First-principles data

r²SCAN+U run on MnMoO₄ (manganese(II) molybdate) in I4₁md, no. 109 finished: stabilization energy of the best altermagnetic state over the best non-altermagnetic state = -98.8 meV per magnetic atom
LAK run on Zn₃Si₇P₆ in I4̄3m, no. 217 finished: bulk modulus B = 93 GPa
r2SCAN meta-GGA run on LiSiB₆ in Cmce, no. 64 finished: bulk modulus B = 169 GPa
r²SCAN+rVV10 run on iridium molybdenum oxide (IrMoO₅) in P1̄, no. 2 (remark: the magnetic order is undecided) finished: maximum local magnetic moment = 0.13 μ_B, J_s = 0.00 T, modulus of the electron spin polarization P(E_F) = 9 %, energy of the lowest non-ferromagnetic order relative to the ferromagnetic state = 1 meV per magnetic atom
r2SCAN meta-GGA run on CdFe2Te4 in I-42m finished: average volume per atom = 31.2 Å³ per atom
r2SCAN meta-GGA run on zirconium cobalt carbide (Zr₅Co₃C) in P4/mmm, no. 123 finished: computed electronic band gap = 0.00 eV
r²SCAN+rVV10 run on CoGeS₄ in P2/m, no. 10 finished: average volume per atom = 17.2 Å³ per atom
r²SCAN+U run on MnAlBO5 in P-1 finished: average volume per atom = 8.4 Å³ per atom